Calculated properties

| Compound | Case | Method | Remark | ΔE_min of the bound states found relative to the separated reactants [eV] | E(separated products) − E(most strongly bound state found) [eV] |
|---|---|---|---|---|---|
| (0001) surface of fluorinated α-Al2O3, 10.2 F atoms/nm² | ligand transfer F* + AlCl(CH3)2 → CH3* + AlFCl(CH3), which hands CH3 to a top Al atom (originally bonded to 2 O and 2 F), 1.37 nm² surface cell | ωB97M-V//r2SCAN+rVV10 | not checked against measurements; the starting site has a lower form | -2.17 | 1.86 |